Computed values

crystal	system	theory	remark	segregation energy from a substitutional site in bulk RuAl (negative if bound) (most stable site) [eV]
Sn substituting for Ru at the Σ5 (310)[001] symmetric tilt grain boundary in CsCl-type RuAl	one solute atom per 0.84 nm²	RPBE	not checked against measurements	-1.04